DFT results

Q: What does HSE06 on r²SCAN geometries give for an H atom (neighbours Zn at 1.55 Å (which has 2 O); nearest O at 2.78 and 2.85 Å) at interstitial H (charge -1; as H on metal; nearest metals Zn at 1.6 Å, In at 2.5 Å, Zn at 2.7 Å, Zn at 3.0 Å and In at 3.1 Å) in reduced-density amorphous InGaZnO4 (ρ = 4.75 g cm⁻³) (remark: such values missed their lab check, which had only other elements; a learned potential made the glass; usually not the lowest form at this charge; includes a lasting rearrangement of the glass)?
A: The C_Q(²H) is 0.074 MHz and the electric-field-gradient (EFG) asymmetry η is 0.08.